DFT results

CaSnF$_{6}$ [R$\bar{3}$] by r2SCAN meta-GGA → density ρ 3.29 g/cm³, energy above the convex hull of competing phases -90 meV per atom, cohesive energy of the solid 4.62 eV atom⁻¹
ZrZnAsN [Pmmn] by r2SCAN meta-GGA → density ρ 5.76 g/cm³, energy above the convex hull of competing phases 36 meV per atom, cohesive energy of the solid 4.76 eV atom⁻¹
CsRb2Bi2Nb3O12 [R-3m] by r2SCAN meta-GGA → density ρ 5.02 g/cm³, cohesive energy of the solid 5.29 eV atom⁻¹
Mn(SO4)(SeO3) [P-3] by r2SCAN+rVV10 → density ρ 3.77 g/cm³, energy above the convex hull of competing phases 47 meV per atom, cohesive energy of the solid 4.26 eV atom⁻¹
Ag$_{5}$InGa$_{24}$Se$_{40}$ [P1] by r2SCAN+rVV10 → density ρ 5.30 g/cm³, energy above the convex hull of competing phases 6 meV per atom, cohesive energy of the solid 3.48 eV atom⁻¹
BiSiAsO$_{5}$ [P2$_{1}$] by r2SCAN meta-GGA → density ρ 4.86 g/cm³, energy above the convex hull of competing phases 71 meV per atom, cohesive energy of the solid 4.90 eV atom⁻¹
TlV$_{3}$O$_{8}$ [P2$_{1}$/m] by r2SCAN+rVV10 → density ρ 5.13 g/cm³, energy above the convex hull of competing phases -10 meV per atom, cohesive energy of the solid 5.70 eV atom⁻¹
Mo$_{3}$Si$_{5}$B [Cmcm] by r2SCAN meta-GGA → density ρ 6.46 g/cm³, cohesive energy of the solid 5.57 eV atom⁻¹, DOS at E$_{F}$ 0.18 per eV per atom
fluorite-type MgF$_{2}$ [Fm$\bar{3}$m] by r2SCAN+rVV10 → density ρ 3.54 g/cm³, energy above the convex hull of competing phases 154 meV per atom, cohesive energy of the solid 4.92 eV atom⁻¹ [measured: MgF2 (P42/mnm): cohesive energy = 363.7 kcal/mol (298 K); MgF2 (sellaite, P42/mnm): density = 3.1 g/cm³]
Hf$_{3}$SiO$_{8}$ [C2] by r2SCAN meta-GGA → density ρ 9.05 g/cm³, cohesive energy of the solid 7.44 eV atom⁻¹
PbS [P4/mnc] by r2SCAN+rVV10 → density ρ 7.54 g/cm³, energy above the convex hull of competing phases 70 meV per atom, cohesive energy of the solid 3.69 eV atom⁻¹ [measured: PbS (Fm-3m): cohesive energy = 570 kJ/mol, or 2.95 eV per atom (heats of formation); PbS (phase not stated): density = 7500 kg/m³ (cubic)]
Ca$_{3}$MgTe$_{4}$ [Pm$\bar{3}$m] by r2SCAN meta-GGA → density ρ 4.37 g/cm³, energy above the convex hull of competing phases 53 meV per atom, cohesive energy of the solid 3.79 eV atom⁻¹
RbCdAs [P4/nmm] by r2SCAN+rVV10 → density ρ 5.24 g/cm³, energy above the convex hull of competing phases -96 meV per atom, cohesive energy of the solid 2.28 eV atom⁻¹
Ti$_{10}$NbV$_{17}$S$_{48}$ [C2/m] by r2SCAN meta-GGA → density ρ 3.53 g/cm³, cohesive energy of the solid 4.92 eV atom⁻¹, DOS at E$_{F}$ 0.293 per eV per atom
Fe$_{6}$GeAs [P$\bar{6}$m2] by r2SCAN meta-GGA → density ρ 8.03 g/cm³, energy above the convex hull of competing phases 47 meV per atom, cohesive energy of the solid 4.37 eV atom⁻¹, DOS at E$_{F}$ 0.55 per eV per atom
Sr$_{2}$LaMoO$_{5}$N [Cmc2$_{1}$] by r2SCAN meta-GGA → density ρ 4.91 g/cm³, energy above the convex hull of competing phases -14 meV per atom, cohesive energy of the solid 5.96 eV atom⁻¹
CeMn₂₆Co₂₇ [No. 221] by r2SCAN meta-GGA → density ρ 8.26 g/cm³, energy above the convex hull of competing phases 72 meV per atom, cohesive energy of the solid 4.11 eV atom⁻¹, DOS at E$_{F}$ 0.70 per eV per atom
NaZr27Bi18N18 [P3m1] by r2SCAN meta-GGA → density ρ 8.26 g/cm³, cohesive energy of the solid 5.58 eV atom⁻¹, DOS at E$_{F}$ 0.342 per eV per atom
CaWO$_{4}$ [Pbcn] by r2SCAN meta-GGA → density ρ 5.93 g/cm³, energy above the convex hull of competing phases 32 meV per atom, cohesive energy of the solid 6.41 eV atom⁻¹ [measured: CaWO4 (I41/a): density = 6.06 g/cm³ (phosphor)]
CdTe$_{2}$ [Pa$\bar{3}$] by r2SCAN+rVV10 → density ρ 6.62 g/cm³, energy above the convex hull of competing phases 39 meV per atom, cohesive energy of the solid 2.42 eV atom⁻¹
TaVAuC [P-3m1] by r2SCAN meta-GGA → density ρ 13.30 g/cm³, cohesive energy of the solid 6.37 eV atom⁻¹, DOS at E$_{F}$ 0.471 per eV per atom
OsSi [Pm$\bar{3}$m] by r2SCAN meta-GGA → density ρ 14.33 g/cm³, energy above the convex hull of competing phases 27 meV per atom, cohesive energy of the solid 6.74 eV atom⁻¹, DOS at E$_{F}$ 0.13 per eV per atom [measured: density = 13.98 g/cm³ (CsCl type)]
IrTaO$_{5}$ [Cc] by r2SCAN meta-GGA → density ρ 9.41 g/cm³, energy above the convex hull of competing phases 79 meV per atom, cohesive energy of the solid 6.06 eV atom⁻¹, DOS at E$_{F}$ 0.22 per eV per atom
CsLiBa2TiNb2O10 [C2/m] by r2SCAN meta-GGA → density ρ 5.66 g/cm³, energy above the convex hull of competing phases 17 meV per atom, cohesive energy of the solid 6.10 eV atom⁻¹